{"compound": "copper", "space_group": "Fm-3m", "system": "Cl-F pair (Cl on Cu's site and F on Cu's site), 108-site supercell, 4.86 Å apart, on lattice sites 4.37 Å apart, sharing no host neighbours", "method": "r²SCAN", "shortest F-Cu distance [Å]": 2.17, "displacement of F off the lattice site [Å]": 0.51}